Calculated properties

N vacancy with added 2 H near the interface of pseudomorphic Al0.25Ga0.75N on GaN(0001), interface 1 (Al₀.₂₅Ga₀.₇₅N on Ga-polar GaN(0001)), 1.6 Å into the GaN by r²SCAN (remark: one site in one model; a metastable level in HSE06; the passivant doesn't stay bonded at the defect; its depth differs with its charge; the same calculation in HSE06 missed its lab check) -> ε(+3/+2) − E_VBM, GaN 1.62 eV
Co(CO)₃(NO)(ads) → Co(CO)₂(NO)(ads) + CO(ads) on CoSi₂(111) (Si termination, Co precoverage 5.4 nm⁻²), slab cell with a surface area of 1.12 nm² by harmonic transition-state theory on RPBE//rev-vdW-DF2 (remark: no saddle was found on the path; may be too fast, as any rise to the separated fragments isn't counted) -> common logarithm of the reaction probability per molecule striking the surface from the gas at 300 °C 0.0
Si(110) covered with hydrogen except at the reacting site, band of the Si-H stretch of SiH bonded to Ge and two Si (one mode per cell) at the reacting site after the step B2H6(g) → BH3* + BH3(g) (at two bonded surface atoms (bare Ge and bare Ge)), 1.3 nm² per periodic cell by GGA-PBEsol (remark: the product may have lower forms) -> mean bond length ⟨r⟩ of the stretching bonds 1.508 Å
SiH₄* + F* → SiH₃* + HF* step on Si-terminated Mo₃Si(110) bearing a F precoverage of 17.7 atoms per nm², slab cell with a surface area of 1.35 nm² by harmonic transition-state theory on RPBE//rev-vdW-DF2 (remark: the surface itself rearranges; it may split as it lands; the layer rearranges into a higher form than its reference, and a lower one may exist; only an estimate, as no saddle converged) -> lg(k_f/s⁻¹) at 200 °C, site-normalised, unit coverages -16.4, lg(k_f/s⁻¹) at 300 °C, site-normalised, unit coverages -11.4, lg(k_f/s⁻¹) at 400 °C, site-normalised, unit coverages -7.9
4H-SiC (P63mc), Be on Si's site next to P on Si's site, in its lowest form at each charge by HSE (remark: not checked against measurements) -> V_rel (q = 0) -3.0 Å3, strain derivative of the formation energy in charge state 0 under tensile biaxial strain in the (001) plane 93 meV/%, rate of change of the formation energy with uniaxial-stress tensile strain along [100], q = 0, lowest value over orientations 21 meV/%, maximum ∂E_form/∂ε over orientations, uniaxial tension along [100] with lateral relaxation, charge state 0 46 meV/%
WF₆ adsorbate on fluorinated hexagonal La₂O₃(0001), σ(F) = 15.0 nm⁻², molecular adsorption, coverage 0.83 nm⁻² by RPBE-D3//r2SCAN+rVV10 (remark: not checked against measurements; one of several forms of this termination; the surface is metastable, as it has a lower form) -> adsorption energy, defined as E(adsorbate/surface) − E(surface) − E(free adsorbate) 0.19 eV
amorphous In-Ga oxide (In:Ga = 2:1), O atom (bonded to 1 In and 2 Ga; 2.93 Å from the defect) at interstitial H (charge +1; as a hydroxyl; nearest metals Ga at 2.4 Å, Ga at 2.4 Å, Ga at 2.4 Å, In at 2.8 Å and In at 2.9 Å) by r²SCAN (remark: such values missed their lab check; a learned potential made the glass) -> oxygen-17 quadrupolar coupling C_Q 4.53 MHz, quadrupolar asymmetry parameter η_Q 0.39
alpha-quartz GeO2 (P3121), interstitial Ru by HSE (remark: a lower state may be missing; this method missed its lab check on levels) -> no-phonon line energy for electron trapping by the defect in charge state +3 3.50 eV, relaxation energy E_rel (electron capture, initial charge +3) 1.31 eV, emission peak energy for radiative electron capture in charge state +3 2.18 eV, PL FWHM (300 K, electron capture, initial charge +3) 0.71 eV
[GeCl(OH)₂]− in water, S = 0 state in trigonal-pyramidal geometry by B3LYP-D4/C-PCM with no outer waters -> bond length d(Ge-Cl) 2.482 Å, min. bond length (Ge-OH) 1.877 Å, longest Ge–OH bond length 1.892 Å
BN (F-43m), C on B's site next to a vacancy of B, charge 0, spin 1, about Cs symmetry, nucleus: B with 4 N at 1.51 to 1.60 Å, 4.01 Å from the atom with the most spin, mean of 2 alike by HSE (remark: in a test radical the isotropic part was over 25% off the all-electron value) -> isotropic ¹¹B hyperfine coupling constant -7.76 MHz, A_dip(¹¹B) (A∥ = A_iso + 2A_dip) 1.43 MHz
hydroxylated ZrO₂(-111) (monoclinic) with 2.3 terminal OH, 2.3 bridging OH and 2.3 H₂O per square nanometre, reaction O-H* + SiH(NMe2)3 → O-SiH(NMe2)2* + HNMe2 (first ligand exchange), in-plane supercell area 1.33 nm² by r2SCAN+rVV10 -> ZPE contribution to the surface reaction barrier E_a, referenced to the adsorbed reactant 0.00 eV, zero-point energy correction to the transition-state energy relative to the separated reactants 0.00 eV, change in zero-point energy on adsorption, before reaction 0.00 eV, ZPE correction to the reaction energy, separated reactants → separated products 0.00 eV
(111)-oriented polar orthorhombic Hf₀.₅Zr₀.₅O₂ (space group Pca2_1) between short-circuited (0001)-oriented ruthenium electrodes, 6 cation planes thick, ordered alloy, hcp Ru strained to fit the film, abrupt single-domain model, polarization counted from cubic fluorite, with Sn in place of all the outermost cations at its top interface by PBEsol on r2SCAN+rVV10 geometries (remark: not checked against measurements; such voltages were far off in lab checks, mostly with the wrong sign) -> top-minus-bottom electron barrier asymmetry at D = 0, expressed as a voltage 0.34 V